Computed values

With optB88-vdW//rev-vdW-DF2, we obtain for bond scission in Mo(NH$_{3}$)(CO)$_{3}$* to give Mo(NH$_{3}$)(CO)$_{2}$* and CO* on a β-Mo$_{2}$N(001) slab terminated by Mo and N atoms (remark: the same calculation in rev-vdW-DF2 missed its lab check; only an estimate, as no saddle converged) a forward activation barrier from the adsorbed reactant of 0.26 eV.

Calculations on Cl occupying an Al site at the coincidence-site-lattice Σ9 (221)[1$\bar{1}$0] symmetric tilt boundary in CsCl-type NiAl (areal solute density 1/0.74 nm⁻²) with r2SCAN (remark: not checked against measurements) yield a ΔE$_{seg}$ for the lowest-energy segregation site, bulk NiAl substitutional reference (negative = attractive) of -1.73 eV.